crystal; system; functional; remark; result
amorphous InGaZnO4 (cooled at 3 K/ps); "In atom (bonded to 6 O; 3.72 Å from the defect) at an O vacancy holding one H (charge +1; as H on metal; the missing O was bonded to 2 In and 1 Ga; nearest metals Ga at 1.9 Å, In at 2.0 Å, In at 2.4 Å, Ga at 3.3 Å and Zn at 3.4 Å)"; HSE06 on r2SCAN geometries; "such values missed their lab check, which had only other elements; a learned potential made the glass"; ¹¹⁵In C_Q -254 MHz
plasma-free ALD of Rh metal on Rh(111) with [RhCl(PF3)2]2 and Si2H6; doses: 10 Pa for 2 s then 100 Pa for 10 s, with 5 s purges; a mean-field microkinetic model on optB88-vdW//rev-vdW-DF2 (worse than guessing on published processes); "this model missed its lab check; some by-products' volatility is assumed; unlimited, CVD-like growth from an endless supply of gas, with solid Rh2P favoured"; "net Rh gain per ALD cycle at a substrate temperature of 300 °C 31 atoms/nm²; net Rh gain per ALD cycle at a substrate temperature of 400 °C 49 atoms/nm²"